HSE06 predicts that orthorhombic Hf3WCN3 [Amm2] has a DOS within ~0.2 eV of EF of 0.236 states/eV per atom. HSE06 gives Y2ZnAl [Fm-3m] a DOS within ~0.2 eV of EF of 0.420 states/eV per atom and a mean magnitude of the group velocity on the Fermi surface of 5.336 10⁵ m/s.